DFT results

## AuSi2N3 in Cmc2_1, (100) plane strained biaxially by -1.2%
r2SCAN meta-GGA results
cell parameter a: 9.612 Å
cell length b: 5.513 Å
c: 4.947 Å
ρ_calc: 7.479 g/cm^3
mean NN distance: 1.807 Å
shortest Si–neighbor distance in the first coordination shell: 1.740 Å

## PtNiTe2 in P-3m1, -1.5% uniaxial strain along [1-100]
GGA-PBE results
cell parameter a: 4.126 Å
c: 5.437 Å
ρ_calc: 10.42 g/cm^3
mean NN distance: 2.684 Å
shortest Te–neighbor distance in the first coordination shell: 2.672 Å
maximum distance from Te to its first-shell neighbors: 2.805 Å

## Bi2Te2ClI in P3m1
PBE+D3(BJ) results
cell parameter a: 4.294 Å
c: 13.07 Å
ρ_calc: 6.647 g/cm^3
mean NN distance: 3.053 Å

## Gd2CuO4 in I4/mmm, (001) plane strained biaxially by -1.5%
GGA-PBE results
cell parameter a: 3.854 Å
c: 12.06 Å
ρ_calc: 8.195 g/cm^3
mean NN distance: 2.124 Å
shortest Cu–neighbor distance in the first coordination shell: 1.927 Å
maximum distance from Cu to its first-shell neighbors: 1.927 Å
lab value: unstrained Gd2CuO4 (tetragonal, I4/mmm): a = 3.89, c = 11.85 Å

## K2HgTiTe4 in I-42m
GGA-PBE results
cell parameter a: 8.858 Å
c: 7.065 Å
ρ_calc: 5.015 g/cm^3
mean NN distance: 2.909 Å
shortest K–neighbor distance in the first coordination shell: 3.533 Å
maximum distance from K to its first-shell neighbors: 3.822 Å

## PbTi2SiO8 in P3m1, at 4 GPa
GGA-PBEsol results
cell parameter a: 5.796 Å
c: 9.593 Å
ρ_calc: 2.731 g/cm^3
mean NN distance: 1.719 Å
shortest Si–neighbor distance in the first coordination shell: 1.596 Å
maximum distance from Si to its first-shell neighbors: 1.614 Å

## ScTaO4 in P2_1/c, (001) plane strained biaxially by -1.2%
GGA-PBE results
cell parameter a: 7.362 Å
cell length b: 5.131 Å
c: 7.641 Å
ρ_calc: 6.769 g/cm^3
mean NN distance: 1.957 Å
shortest Sc–neighbor distance in the first coordination shell: 2.046 Å

## HfSnS2Se2 in Pm, at 1 GPa
PBE+D3(BJ) results
cell parameter a: 5.812 Å
cell length b: 3.684 Å
c: 6.471 Å
ρ_calc: 6.226 g/cm^3
mean NN distance: 2.583 Å
shortest Se–neighbor distance in the first coordination shell: 2.674 Å

## ZrCrCo in Amm2
GGA-PBE results
cell parameter a: 8.318 Å
cell length b: 4.976 Å
c: 8.333 Å

## BaNaAgSnSe4 in C2, P = 2 GPa
GGA-PBE results
cell parameter a: 10.48 Å
cell length b: 8.165 Å
c: 7.422 Å
ρ_calc: 5.182 g/cm^3
mean NN distance: 2.705 Å
shortest Ba–neighbor distance in the first coordination shell: 3.399 Å

## Y2InGaS6 in P-6m2, at 1.5 GPa
r2SCAN meta-GGA results
cell parameter a: 4.201 Å
c: 15.24 Å
ρ_calc: 3.953 g/cm^3
mean NN distance: 2.515 Å
shortest S–neighbor distance in the first coordination shell: 2.378 Å
maximum distance from S to its first-shell neighbors: 2.770 Å

## AlB5N6 in P-62m
PBE+D3(BJ) results
cell parameter a: 4.526 Å
c: 6.449 Å
ρ_calc: 2.396 g/cm^3
mean NN distance: 1.486 Å